First-principles data

At the DFT-HSE06 level, monoclinic Zn2Sn2SiGeO10 in C2 (remark: doubtful: it includes the strain energy of another functional's geometry) shows a ZnSnGeO5–ZnSnSiO5 mixing energy (C2/c endmembers as reference) of 3.550 meV/atom.